Simulation summary

## monoclinic Hf2Nb2C3 [C2/m, monoclinic]
PET-MAD-S 1.6 (machine-learned potential) results
average volume per atom: 13.3 Å^3/atom

## rhombohedral Rb4AgH5 [R-3m, rhombohedral]
HSE06 results
average volume per atom: 22.4 Å^3/atom